Calculated properties

RPBE gives interstitial B at the coincidence interface of Si-terminated CoSi2(111) with Ru(0001) (one solute atom per 0.86 nm², matched at 7:13 surface cells, rotated by 5.2°, Ru strained by 2% and 2%) (remark: not checked against measurements; an idealized interface, with no sites tried inside the Ru; it's nearly two separate defects in one place; it has slipped into the other material's first layer) a segregation energy from its most stable form, which pushes one Co off its site into an interstice, in bulk CoSi2 (negative if bound) (most stable site) of -1.25 eV.

RPBE gives interstitial boron at the commensurate interface between Ti(0001) and silicon-terminated CoSi2(111) (A = 0.86 nm² per solute, coincidence lattice of 7:12 surface meshes, azimuthal rotation 10.9°, Ti strained by -2.2% and -2.2%) (remark: not checked against measurements; an idealized interface, with no sites tried inside the Ti; the partner has distorted; it's nearly two separate defects in one place; the interface was relaxed in a higher electronic state) a segregation energy from its most stable form, which pushes one Co off its site into an interstice, in bulk CoSi2 (negative if bound) (most stable site) of -1.75 eV.

PBEsol gives interstitial F at the Si-terminated CoSi2(111)/N-terminated WC-type TaN(0001) coincidence interface (1 solute per 0.86 nm², 7:12 surface unit cell match, twist angle 10.9°, TaN strain -2.2% and -2.2%) (remark: not checked against measurements; an idealized interface, with no sites tried inside the TaN; a lower structure may exist; the clean interface may be only metastable) a segregation energy from its most stable form, which pushes one Co off its site into an interstice, in bulk CoSi2 (negative if bound) (most stable site) of -1.67 eV.